{"compound": "Cl₁₂IrSc₇", "space_group": "#148", "method": "r2SCAN+rVV10", "formation energy [eV/atom]": -2.17}